HSE06-D3//r2SCAN+rVV10 gives WF6 adsorbed on GaN(0001), with three Cl for every four top Ga atoms (coverage 0.95 per nm², intact) (remark: not checked against measurements; the slab has an unscreened polarization field) a binding energy to the surface (negative if bound) of -0.32 eV. rev-vdW-DF2 predicts that one S adatom on a single-layer h-BN sheet (remark: the same calculation in r2SCAN+rVV10 missed its lab check on barriers; the search for paths was incomplete; assumes that the spin changes freely along the path) has a hopping diffusion barrier E_hop along the lowest-barrier direction of 0.693 eV. optB86b-vdW on r2SCAN geometries gives Fe replacing Ir in IrO2 (No. 136) (remark: not checked against measurements) a defect formation energy of dissolved Fe, chemical potentials fixed by bulk Fe and bulk Ir of -1.10 eV. HSE06 on r2SCAN geometries gives an O atom (bonded to 1 In and 2 Ga; 2.91 Å from the defect) at interstitial H (charge +1; as a hydroxyl; nearest metals Ga at 2.3 Å, Ga at 2.4 Å, Ga at 2.7 Å, Ga at 3.0 Å and Ga at 3.0 Å) in amorphous indium gallium zinc oxide with an atomic ratio of In:Ga:Zn = 1:4:1 (remark: such values missed their lab check; a learned potential made the glass) a ¹⁷O C_Q of 5.59 MHz.